Calculated properties

reaction of adsorbed RhCl(CO)$_2$ with adsorbed Al to form adsorbed Rh(CO)$_2$ and adsorbed AlCl on Al/Rh-terminated RhAl(110) by optB88-vdW//rev-vdW-DF2 (remark: the same calculation in rev-vdW-DF2 missed its lab check; close to its periodic image, so may depend on the cell's size) → E$_a$ relative to separately adsorbed reactants 0.26 eV
oxygen interstitial (O_i) in amorphous In-Ga oxide with In:Ga = 1:2, charge -1, with O bonded to Ga at 1.93 Å, Ga at 1.97 Å by r²SCAN (remark: a learned potential made the glass; a lower form of another sort isn't counted) → Bader partial charge on that oxygen -0.89 e
Ga segregated at the Σ5 (310)[001] symmetric tilt grain boundary in fcc Ag, 1 solute atom per 1.07 nm² by PBEsol (remark: only its sign in r2SCAN was checked against measurements) → Rice-Wang change in work of separation per solute atom, solute left in its as-cleaved position (negative if embrittling) 0.07 eV
amorphous InGaZnO4, O atom (bonded to 1 In, 1 Ga and 1 Zn; 3.09 Å from the defect) at an O vacancy holding one H (charge +1; as H on metal; the missing O was bonded to 2 In and 2 Zn; nearest metals Zn at 1.9 Å, In at 2.0 Å, In at 2.4 Å, Zn at 2.5 Å and Zn at 3.8 Å) by LAK on r2SCAN geometries (remark: such values missed their lab check; a learned potential made the glass) → oxygen-17 quadrupolar coupling C_Q 4.79 MHz